With r2SCAN+rVV10, we obtain for SiH(NMe2)3 adsorbed on Ge(100)-(2×1), with one OH and one H on each dimer, and every OH on the same side of the row (molecularly adsorbed at 0.78 per nm²) (remark: at best metastable, as a reacted form is lower in r2SCAN+rVV10) a length of the shortest O-H···N H-bond, measured from the surface H atom to the acceptor of 1.74 Å, a largest change in d(Si–N) from the free to the adsorbed molecule of 0.032 Å and a largest change in d(C–N) from the free to the adsorbed molecule of 0.014 Å.